Calculated properties

Q: What does WC give for Sr2Sb2O7 [Cmcm] (remark: doubtful: it includes the strain energy of another functional's geometry)?
A: The ΔE_f is -2.0 eV per atom.

Q: What does LDA give for CoRu5Sn6 [C2/m] (remark: doubtful)?
A: The net spin moment is 0.1 Bohr magnetons per atom.